DFT results

CHGNet 0.3.0 (machine-learned potential) predicts that a (0 1 0) slab of monoclinic CoLi$_{2}$O$_{4}$Ti [C2/m] (7.4 Å film) has a surface formation energy of 0.82 J/m^2.
DFT-LDA predicts that a (0 1 0) slab of orthorhombic Al$_{2}$Mo [Cmmm] (18.2 Å film) has a D(E) averaged from about 0.2 eV below to about 0.2 eV above E$_{F}$ of 0.841 states/eV per atom.
revPBE predicts that a (110) thin film of ClK (about 11 Å thick) has an ionization energy of 5.27 eV.
DFT (PBE) predicts that the (100) surface of Cd2Hg3Se2Te3 [Imm2] (9.0 Å film) has a calculated minimum vertical band gap of 0.927 eV.